Simulation summary

Q: What does HSE06 give for ordered RbMg0.5Cd0.5F3 (Fm-3m, cubic) (+2% biaxial strain in the (001) plane, other dimensions held) (remark: doubtful: two programs disagree under PBEsol)?
A: The directionally averaged hole effective mass (harmonic mean) is 8.744 m_e.